First-principles data

amorphous form of InGaZnO4, O atom (bonded to 1 Ga and 2 Zn; 2.00 Å from the defect) at interstitial H (charge +1; as a hydroxyl; nearest metals Ga at 2.5 Å, Ga at 2.6 Å, In at 2.6 Å, Ga at 2.9 Å and Zn at 3.1 Å); r2SCAN (remark: not checked against measurements; a learned potential made the glass; without the cell's charged background, about 0.2 eV higher per unit of positive charge; with the core hole its sign may differ); initial-state O 1s core-level binding energy shift relative to the O average in the defect-free film: 0.13 eV; initial-state chemical shift of the O 1s XPS binding energy from the same atom's defect-free value: 0.46 eV